First-principles data

KNaNdTaO5 (P4/nmm) by r2SCAN meta-GGA => quadrupole coupling size (Na) 1.71 MHz, highest NQR line (Na) 0.856 MHz, field gradient Vzz (Ta) 24.0 ×10²¹ V/m², field gradient's asymmetry (Ta) 0.00, quadrupole coupling size (Ta) 1838 MHz, highest NQR line (Ta) 394 MHz
BiTa7O19 (P-6c2) by r2SCAN shifted to the HSE06 gap => refractive index at long wavelengths 2.23, electronic permittivity 4.99, refractive index at 589 nm 2.30, birefringence at long wavelengths 0.050, birefringence at 589 nm 0.058, Abbe number 25
AuGaI2Br2 (P1) by r2SCAN+rVV10 => hole mass (at 11° from [10−1]) 1.2 m_e, hole mass (at 8° from [110]) 1.9 m_e, hole mass (at 19° from [01−1]) 2.1 m_e
Ag2CoSn3Se8 (R-3m) by r2SCAN meta-GGA => mean Bader charge (Ag) 0.34 e, mean Bader charge (Co) 0.68 e, mean Bader charge (Sn) 1.33 e, mean Bader charge (Se) -0.67 e
TiTaRh2 (P4/mmm) by r2SCAN meta-GGA => quadrupole coupling size (Ta) 362 MHz, highest NQR line (Ta) 77.6 MHz, field gradient Vzz (Rh) 2.85 ×10²¹ V/m², field gradient's asymmetry (Rh) 0.36
Li5ThP3 (Cmcm) by r2SCAN meta-GGA => electron density of states mass 0.67 m_e, effective density of conduction states at 300 K 1.4e+19 per cm³, distance to the next conduction band 0.48 eV, hole mass 0.44 m_e, hole density of states mass 1.2 m_e, effective density of valence states at 300 K 3.5e+19 per cm³
BiSnF5 (Cm) by HSE06 hybrid DFT => computed band gap 4.40 eV
Sb2AsTe (R-3m) by r2SCAN+rVV10 => states at the Fermi level 0.63 per eV per atom
La4N2Se2S (C2/m) by r2SCAN meta-GGA => nearest neighbours (La–N) 2.20 Å, nearest neighbours (La–S) 2.91 Å, nearest neighbours (La–Se) 3.22 Å
BaNdAgTe2Se (Cmcm) by r2SCAN+rVV10 (remark: 4f levels left out) => energy above hull 0.0 meV/atom, density 6.44 g/cm³, formation energy with spin-orbit coupling -1.612 eV/atom
FeCoPd4 (P4/mmm) by r2SCAN meta-GGA => site moments (Fe) 3.33 μB, site moments (Co) 2.26 μB
Cu3Sn (Pm-3m) by r2SCAN meta-GGA => field gradient Vzz (Cu) -2.46 ×10²¹ V/m², field gradient's asymmetry (Cu) 0.00, quadrupole coupling size (Cu) 13.1 MHz, highest NQR line (Cu) 6.54 MHz, field gradient Vzz (Sn) 0.00 ×10²¹ V/m²
SrRu2C2 (Fddd) by r2SCAN meta-GGA => electrons per atom (filled shells, Ru 4d) 7.0, band centre from the Fermi level (filled shells, Ru 4d) -3.37 eV, electrons per atom (filled shells, C 2p) 3.2, band centre from the Fermi level (filled shells, C 2p) -4.85 eV
C4H4O4Pb (P2_1/c) by r2SCAN+rVV10 => elastic constant (C11) 38.6 GPa, elastic constant (C12) 13.0 GPa, elastic constant (C13) 21.2 GPa, elastic constant (C22) 41.9 GPa, elastic constant (C23) 16.4 GPa, elastic constant (C33) 38.4 GPa
Cu6I5Cl (P3m1) by r2SCAN+rVV10 => nearest neighbours (Cu–Cl) 2.29 Å, nearest neighbours (Cu–I) 2.57 Å
Na2Al2O(BO3)2 (Cc) by r2SCAN meta-GGA => electrons per atom (filled shells, Al 3p) 0.7, band centre from the valence band top (filled shells, Al 3p) -3.40 eV, electrons per atom (filled shells, B 2p) 1.1, band centre from the valence band top (filled shells, B 2p) -4.16 eV, electrons per atom (filled shells, O 2p) 5.1, band centre from the valence band top (filled shells, O 2p) -2.32 eV